Computed values

The etch step (*Si)2(*SiH)GeH + HCl(g) → (*Si)(*SiH)GeHCl + *SiH (HCl breaking the Ge-Si back bond) on Si₀.₅Ge₀.₅(100)-(2×1) with one H per dimer atom (starting geometry around one Ge atom: Ge-H bond of 1.54 Å, Ge-Si bonds of 2.40, 2.41 and 2.44 Å, in a cell of 1.22 nm²) was studied in transition-state theory on rev-vdW-DF2//r²SCAN+rVV10 (remark: r2SCAN+rVV10 missed its lab check on barriers; a lower path may exist; one random arrangement of the alloy; other bonds change too), where its common logarithm of the reaction frequency per free site in s⁻¹ at 25 °C, gas supplied at 1 Torr equals -22.1, its common logarithm of the reaction frequency per free site in s⁻¹ at 250 °C, gas supplied at 1 Torr equals -11.4, its common logarithm of the reaction frequency per free site in s⁻¹ at 600 °C, gas supplied at 1 Torr equals -5.6, its log10 of the first-order rate constant in s⁻¹ for reaction of the adsorbed reactant at 25 °C equals -15.6 and its log10 of the first-order rate constant in s⁻¹ for reaction of the adsorbed reactant at 250 °C equals -3.9.
Within transition-state theory on RPBE//r²SCAN+rVV10, the reaction O-Mo(NtBu)2(NMe2)* + NH3 → O-Mo(NtBu)2(NH2)* + HNMe2 (co-reactant's ligand exchange; following O-H* + Mo(NtBu)2(NMe2)2 → O-Mo(NtBu)2(NMe2)* + HNMe2; the grafted Mo is bonded to one O of the surface) on alpha-cristobalite SiO₂ (101) surface, single silanol coverage 4.9 /nm² (1.63 nm² surface cell) (remark: r2SCAN+rVV10 missed its lab check on barriers; a higher saddle may lie on the way; a lower path may exist) is found to have a log10 of the number of barrier crossings per second per free site from the gas at 1 Torr, 100 °C of -15.7, a log10 of the number of barrier crossings per second per free site from the gas at 1 Torr, 200 °C of -12.0, a log10 of the number of barrier crossings per second per free site from the gas at 1 Torr, 300 °C of -9.6, a log10 of the number of barrier crossings per second per free site from the gas at 1 Torr, 400 °C of -7.8, a log₁₀ of the first-order rate constant for reaction from the adsorbed state, in s⁻¹, at 100 °C of -8.5 and a log₁₀ of the first-order rate constant for reaction from the adsorbed state, in s⁻¹, at 200 °C of -4.2.
The etch step (*Si)3SiH + HF(g) → (*Si)3SiF + H2(g) (HF replacing H) on Si(111) with one H on each top Si atom (1.15 nm² surface cell) was studied in transition-state theory on RPBE//r²SCAN+rVV10 (remark: r2SCAN+rVV10 missed its lab check on barriers), where its common logarithm of the reaction frequency per free site in s⁻¹ at 25 °C, gas supplied at 1 Torr equals -20.5, its common logarithm of the reaction frequency per free site in s⁻¹ at 250 °C, gas supplied at 1 Torr equals -10.2 and its common logarithm of the reaction frequency per free site in s⁻¹ at 600 °C, gas supplied at 1 Torr equals -4.7.
The etch step (*N)2(*NH)SiF + HF(g) → (*N)2SiF2···*NH2 (HF adding across the Si-N back bond (to *NH); biaxially strained by +4%) on (0001) surface of β-Si₃N₄ terminated by NH₂ (6.0 nm⁻²) and NH (6.0 nm⁻²) (1.62 nm² surface cell) was studied in transition-state theory on r²SCAN+rVV10 (remark: this method missed its lab check on barriers; a higher saddle may lie on the way), where its decadic logarithm of the barrier-crossing frequency per vacant site in s⁻¹ from the gas at 1 Torr and 250 °C equals -2.3, its decadic logarithm of the barrier-crossing frequency per vacant site in s⁻¹ from the gas at 1 Torr and 600 °C equals -0.4, its base-10 logarithm of the first-order rate constant in s⁻¹ for reaction of the adsorbed reactant at 25 °C equals -7.8, its base-10 logarithm of the first-order rate constant in s⁻¹ for reaction of the adsorbed reactant at 250 °C equals 0.9 and its base-10 logarithm of the first-order rate constant in s⁻¹ for reaction of the adsorbed reactant at 600 °C equals 5.5.
Within transition-state theory on HSE06-D3(BJ)//r²SCAN+rVV10 with a CCSD(T) cluster correction, the reaction H(g) + F* → HF(g) (abstraction by a radical) at a surface C atom on otherwise H-covered 4H-SiC(000-1) (a neighbouring C bears H, 0.98 nm² cell) (remark: r2SCAN+rVV10 missed its lab check on barriers) is found to have a log10 of the number of barrier crossings per second per free site from the gas at 1 Torr and 1100 °C of 3.3, a log10 of the number of barrier crossings per second per free site from the gas at 1 Torr and 1350 °C of 3.7 and a log10 of the number of barrier crossings per second per free site from the gas at 1 Torr and 1600 °C of 4.1.
The reaction SiCl2(g) + Cl* → SiCl3* (insertion in a surface bond) at a surface Ge atom on Cl-terminated Ge(111) (1.25 nm² surface cell) was studied in transition-state theory on HSE06-D3(BJ)//r²SCAN+rVV10 with a CCSD(T) cluster correction (remark: not checked against measurements), where its log10 of the number of barrier crossings per second per free site from the gas at 1 Torr, 300 °C equals -2.6, its log10 of the number of barrier crossings per second per free site from the gas at 1 Torr, 400 °C equals -2.1, its log10 of the number of barrier crossings per second per free site from the gas at 1 Torr, 500 °C equals -1.7, its log₁₀ of the first-order rate constant for reaction from the adsorbed state, in s⁻¹, at 300 °C equals 5.5, its log₁₀ of the first-order rate constant for reaction from the adsorbed state, in s⁻¹, at 400 °C equals 6.3 and its log₁₀ of the first-order rate constant for reaction from the adsorbed state, in s⁻¹, at 500 °C equals 6.9.
The etch step CF4(g) → CF2 (on 1 O) + 2 F (each on 1 Al) (CF4 breaking its C-F bond) on bare α-Al2O3(0001) (1.37 nm² cell) was studied in transition-state theory on RPBE//r²SCAN+rVV10 (remark: not checked against measurements), where its common logarithm of the reaction frequency per free site in s⁻¹ at 25 °C, gas supplied at 1 Torr equals -30.3, its common logarithm of the reaction frequency per free site in s⁻¹ at 250 °C, gas supplied at 1 Torr equals -16.4 and its common logarithm of the reaction frequency per free site in s⁻¹ at 600 °C, gas supplied at 1 Torr equals -8.8.